First-principles data

| Compound | Symmetry | Case | Functional | Volume [Å³/atom] |
|---|---|---|---|---|
| V3BiSb | R-3m | +1% biaxial strain in the (0001) plane | GGA-PBEsol | 17.9 |